Computed values

We ran DFT-r2SCAN on Ba2 Sr2 Zn3 [No. 166] and found that its dNN(Sr–Zn) is 3.28 Å and its dNN(Ba–Zn) is 3.44 Å. When ordered LaGa₀.₅Al₃.₅ [No. 115] is calculated with DFT-r2SCAN, the closest Al–Al contact distance is 2.56 Å, the dNN(Ga–Al) is 2.62 Å and the dNN(La–Al) is 3.36 Å. We ran r2SCAN+rVV10 on BaCuTe2 [P4/nmm] and found that its dNN(Cu–Te) is 2.54 Å and its dNN(Ba–Te) is 3.50 Å. We ran r2SCAN+rVV10 on C₁₀H₁₆AgF₆N₄P [No. 15] and found that its dNN(C–H) is 1.08 Å, its dNN(C–N) is 1.35 Å, its dNN(P–F) is 1.61 Å and its dNN(Ag–C) is 2.07 Å. We ran DFT-r2SCAN on I6 O18 Ti1 Tl2 [No. 148] and found that its dNN(I–O) is 1.80 Å, its dNN(Ti–O) is 1.95 Å and its dNN(Tl–O) is 2.94 Å. We ran r2SCAN+rVV10 on Bi3 Sb2 Se1 Y6 [No. 12] and found that its dNN(Y–Se) is 3.01 Å, its dNN(Y–Sb) is 3.05 Å and its dNN(Y–Bi) is 3.10 Å. When Ag1 Cl3 K1 Li1 [No. 11] is calculated with r2SCAN+rVV10, the dNN(Li–Cl) is 2.36 Å, the dNN(Ag–Cl) is 2.66 Å and the dNN(K–Cl) is 3.09 Å. We ran DFT-r2SCAN on Fe4Si [I4/m] and found that its closest Fe–Fe contact distance is 2.44 Å and its dNN(Fe–Si) is 2.44 Å. When Ca1 La6 Se8 [No. 225] is calculated with r2SCAN+rVV10, the dNN(Ca–Se) is 2.97 Å and the dNN(La–Se) is 3.03 Å. We ran r2SCAN+rVV10 on Cs3 La1 Pm2 S6 [No. 12] and found that its dNN(Pm–S) is 2.85 Å, its dNN(La–S) is 2.90 Å and its dNN(Cs–S) is 3.47 Å. When B1 Ca1 Cu1 N1 [No. 129] is calculated with DFT-r2SCAN, the dNN(B–N) is 1.36 Å, the dNN(Cu–B) is 2.24 Å and the dNN(Ca–N) is 2.42 Å. We ran DFT-r2SCAN on Pd1 Sc6 Sn2 [No. 189] and found that its dNN(Sc–Pd) is 2.71 Å and its dNN(Sc–Sn) is 3.06 Å. We ran DFT-r2SCAN on Ba2 In3 Mg1 Pt2 [No. 8] and found that its dNN(Mg–Pt) is 2.75 Å, its dNN(Pt–In) is 2.79 Å and its dNN(Ba–Pt) is 3.16 Å. When Ba1 La5 Sn3 [No. 193] is calculated with DFT-r2SCAN, the dNN(La–Sn) is 3.24 Å, the closest Ba–Ba contact distance is 3.52 Å and the closest La–La contact distance is 3.52 Å. We ran r2SCAN+rVV10 on C13H9NO5 [P-1] and found that its dNN(C–H) is 1.08 Å, its dNN(C–O) is 1.20 Å, its closest C–C contact distance is 1.35 Å and its dNN(C–N) is 1.36 Å. When Ga1 Mg5 Sn4 [No. 123] is calculated with DFT-r2SCAN, the dNN(Mg–Ga) is 2.92 Å and the dNN(Mg–Sn) is 3.17 Å.